Calculated properties

According to r2SCAN+U, Be₃Mn₄Si₃O₁₂Te (P-43n) has a convex hull distance ΔE_hull of 0.0 meV per atom, a D_calc of 3.60 g/cm^3 and a ΔH_f (incl. SOC) of -2.651 eV atom⁻¹.